Simulation summary

Calculations on orthorhombic CdS₂Se₃Zn₄ (Imm2) (-2% biaxial strain in the (100) plane) with PBEsol+D3(BJ) yield a mean electron mass of 0.13 m_e.

Calculations on trigonal CuH₆IrLi₂ (P-3m1) with DFT (LDA) yield a mean electron mass of 0.51 m_e.

With GFN1-xTB (tight binding), we obtain for WMoSSe3 (Pm) (-1.6% uniaxial strain along [010]) (remark: doubtful: it relaxed to a cell whose proportions differ from the given one's by over 8%) a mean electron mass of 0.74 m_e.

With r2SCAN+rVV10, we obtain for orthorhombic C₃H₃BrO₂ (Cmc2₁) (at 2 GPa) a mean electron mass of 3.04 m_e.

With DFT (r2SCAN), we obtain for triclinic CdCu₄S₄Se₄Si₂Zn (P1) (+1% uniaxial strain along [010]) a mean electron mass of 0.17 m_e.

With DFT (r2SCAN), we obtain for trigonal PbSnTe₄Zn₂ (P3m1) a mean electron mass of 0.54 m_e.

With r2SCAN+D3(BJ), we obtain for triclinic C₆H₆TlIO₂ (P-1) (on the lattice of C6H6AlIO2) a mean electron mass of 0.96 m_e.

With DFT-PBEsol, we obtain for BaCa5O6 (C2/m) (+3% biaxial strain in the (001) plane, other dimensions held) (remark: doubtful) a mean electron mass of 0.56 m_e.

Calculations on triclinic C₁₀H₆Cl₂N₂S₂ (P-1) with HSE06+D3 yield a mean electron mass of 1.04 m_e.

Calculations on orthorhombic Ba₂HfS₄ (Pbam) with GLLB-SC yield a mean electron mass of 0.59 m_e.

Calculations on orthorhombic GeHgLi₂S₂Se₂ (Fmm2) (-2% biaxial strain in the (001) plane) with DFT (LDA) yield a mean electron mass of 0.17 m_e.

Calculations on monoclinic MgMo₂O₈Zn (P2) with DFT-PBEsol yield a mean electron mass of 1.41 m_e.

With hybrid DFT (HSE06), we obtain for chalcopyrite MgSiP2 (I-42d) (-3% uniaxial strain along [110]) a mean electron mass of 0.33 m_e.

Calculations on beta-SnS (Cmcm) (-1% biaxial strain in the (010) plane) with hybrid DFT (HSE06) yield a mean electron mass of 0.24 m_e. In experiments on unstrained SnS (Pnma), the electron mass is 0.45 m_e (density-of-states, approximate).

Calculations on tetragonal Hg₂InLiS₂Se₂ (P-4) (+2% biaxial strain in the (001) plane, other dimensions held) with mBEEF yield a mean electron mass of 0.15 m_e.

Calculations on tetragonal F₂Xe (I4/mmm) (+1.5% uniaxial strain along [001], other dimensions held) with r2SCAN+rVV10 yield a mean electron mass of 1.71 m_e.